DFT results

LaCu16Hg7AlSi7Te32 in P-42m, (1 1 0) face | DFT (r2SCAN) (remark: may be polar) | specific surface energy: 0.4 J m-2